Simulation summary

CaB2Se4 in Cccm was studied in MS-PBEl, where its m_e* equals 0.54 m₀.
Within SCAN+rVV10, chrysene (C18H12) is found to have a m_e* of 1.33 m₀.
ScInBr6 in Fm-3m, #225 was studied in r²SCAN (remark: doubtful), where its m_e* equals 0.44 m₀.
Ta2SnO6 in C2/c, #15 (under biaxial strain of -4.5% in the (010) plane, other dimensions fixed) was studied in GLLB-SC (remark: doubtful), where its m_e* equals 1.98 m₀.
alpha-cristobalite GeO2 in P41212, #92 was studied in DFT-LDA, where its m_e* equals 0.43 m₀.
Pb4CdS4Se in R3m, #160 was studied in GGA-PBEsol, where its m_e* equals 0.14 m₀.
LuInCl2Br4 in C2, #5 was studied in r²SCAN, where its m_e* equals 0.85 m₀.
Within r²SCAN, CdSr2O3 in C2/c is found to have a m_e* of 0.32 m₀.
wurtzite CdS (+1% [1-100] uniaxial strain) was studied in GGA-PBEsol, where its m_e* equals 0.12 m₀. In experiments on unstrained CdS (P63mc), the electron mass is 0.2 m_e (300 K).
Within r²SCAN, ordered In0.5Ga0.5AlO3 in Cm, #8 is found to have a m_e* of 0.31 m₀.
Within TASK, Cu2PbGeS2Se2 in C2, #5 is found to have a m_e* of 1.48 m₀.
Within DFT-LDA, Bi3NbO7 in C2221, #20 is found to have a m_e* of 0.58 m₀.